Calculated properties

compound, symmetry, case, theory, remark, A_iso(¹⁷⁷Hf) [MHz], b(¹⁷⁷Hf) in A∥ = a + 2b [MHz]
HfO2, Pca21, "vacancy of Hf next to a vacancy of O, charge -3, spin 1/2, on the O site with 3 Hf at a mean 2.10 Å, about C1 symmetry, nucleus: Hf with 6 O at 2.01 to 2.24 Å, 3.5 Å from the atom with the most spin", PBEsol on HSE06 geometries, "hardly checked against measurements for such a metal; the electron may be partly the host's own; the orbital term is left out, and may be large; the isotropic part lacks core polarization", 152, 12.4